- triclinic C9H9ClN2O2 (No. 2), +2.4% biaxial strain in (001), no Poisson relaxation: r²SCAN+D3(BJ)-ATM (remark: doubtful) CBM effective mass 2.94 m₀
- tetragonal Ni2Al intermetallic (No. 139): HSE06 bulk modulus B_0 180 GPa